Calculated properties

- CaF6Os in R-3m, no. 166: DFT-r2SCAN formation energy -2.68 eV atom⁻¹
- MgS2Zr in P6_3/mmc, no. 194, cell parameters taken from MgZrSe2: MACE-MPA-0+D3(BJ) (machine-learned potential) G_Hill 31.63 GPa, E_VRH 77.37 GPa, elastic stiffness constant C11 83.31 GPa, elastic stiffness constant C12 20.07 GPa, elastic stiffness constant C13 22.04 GPa, elastic stiffness constant C33 133.6 GPa
- Ni6Ta7 in R-3m, no. 166: PET-OMat-S (machine-learned potential) min. optical phonon freq. at Γ (imag. as negative) 69.33 cm^-1
- Hg3La2Pt3 in Amm2, no. 38, (001) plane strained biaxially by -2.4%, remaining dimensions unchanged: DFT-r2SCAN calculated electronic band gap 0.00 eV
- NbPd4Ta in Cmmm, no. 65: DFT-r2SCAN cell volume per atom 15.8 Å³ per atom
- Cu3Mg4Pt in P4/mmm, no. 123: DFT-HSE06 K_0 78 GPa
- TiCoCu in I4mm, at 7.5 GPa: DFT-r2SCAN relative change in volume ΔV/V_0 -4.180 %
- Bi2CuZr6 in P-62m, no. 189: vdW-DF-cx min. optical phonon freq. at Γ (imag. as negative) 75.69 cm^-1
- AlGaIr2Zr2 in P-6m2, no. 187: DFT (LDA) DOS near E_F (about ±0.2 eV) 0.746 states/eV per atom
- Chevrel-phase Mo3Te4, +2% strain applied along the [0001] axis: DFT-PBEsol elastic strain energy 1.076 meV/atom, uniaxial tensile stress (negative in compression) 0.730 GPa
- Zr3PbC in Cmcm, -0.8% biaxial strain in the (010) plane: DFT-r2SCAN unit cell dimension a 3.427 Å, b 12.49 Å, lattice constant c 9.107 Å, crystallographic density D_x 8.398 g cm⁻³, nearest-neighbor distance averaged over all atoms 2.455 Å, shortest C nearest-neighbour distance 2.292 Å
- SrCuAsF in P4/nmm: r2SCAN+D3(BJ)-ATM calculated electronic band gap 0.00 eV
- RuCuCo in P3m1: TM (remark: doubtful: it includes the strain energy of another functional's geometry) formation energy 0.19 eV atom⁻¹
- Mo2SSeTe2 in R3m, no. 160: HSE06+D3(BJ) calculated electronic band gap 0.87 eV
- AsCuNa2O4 in P1, no. 1: DFT-r2SCAN (remark: doubtful) orientationally averaged effective hole mass (harmonic average) 6.314 mₑ
- CuNiSi2Zr in I-4m2, no. 119: DFT-r2SCAN formation energy -0.70 eV atom⁻¹
- CdMg4S6Zn in P2/m, no. 10: DFT-HSE06 m_e* 0.31 mₑ
- SrSe in Pm-3m, on the lattice of BaSe: MS-B86bl m_e* 0.43 mₑ
- Al2BCu4InS8 in C2, no. 5, (001) plane strained biaxially by +1%, remaining dimensions unchanged: DFT-HSE06 calculated electronic band gap 2.60 eV
- NpO5S, two-dimensional structure, under an in-plane biaxial strain of +2.4%: HISS maximum atom-resolved spin moment 0.792 μ_B
- BaInO3 in Pm-3m, no. 221: TPSS cell volume per atom 15.3 Å³ per atom
- AlCFe2Ni in P4/mmm, no. 123: DFT-PBEsol unit cell dimension a 3.706 Å, lattice constant c 3.735 Å, crystallographic density D_x 6.779 g cm⁻³, nearest-neighbor distance averaged over all atoms 2.009 Å
- H2O2U in R-3m, no. 166: rVV10 min. optical phonon freq. at Γ (imag. as negative) 136.3 cm^-1
- AgO7S2Ta in Cmcm, no. 63: rev-vdW-DF2 orientationally averaged effective hole mass (harmonic average) 3.653 mₑ
- Ti4Ru5Al in P4/mmm: vdW-DF-cx (remark: doubtful: it includes the strain energy of another functional's geometry) formation energy -0.75 eV atom⁻¹
- Cu2Ag7 in P-31m, at 6 GPa: rMS-RPBEl DOS near E_F (about ±0.2 eV) 0.234 states/eV per atom
- Pd3Pt3Zn2 in Pmmm, no. 47: DFT-r2SCAN crystallographic density D_x 14.62 g cm⁻³, nearest-neighbor distance averaged over all atoms 2.727 Å, unit cell dimension a 3.912 Å, b 3.927 Å, lattice constant c 7.653 Å, avg. NN distance at the Zn site (12 neighbors) 2.750 Å
- Cl6GeKV in C2, no. 5, up-up-down-down spin configuration: DFT-PBEsol maximum atom-resolved spin moment 1.904 μ_B
- Mo9Ta3W4 in Pm-3m, no. 221: DFT-PBEsol DOS near E_F (about ±0.4 eV) 0.446 states/eV per atom
- Cd4Hg2SeTe5 in Cm, no. 8, at a pressure of 3 GPa: vdW-DF3-opt1 (remark: doubtful: the gap is so narrow that the bands may be crossed or inverted) calculated electronic band gap 0.06 eV
- AlInZr4 in Pm, no. 6: DFT-HSE06 DOS near E_F (about ±0.4 eV) 0.728 states/eV per atom
- Ge4NiPt4Ru in Amm2, no. 38: HSE12s DOS near E_F (about ±0.2 eV) 0.308 states/eV per atom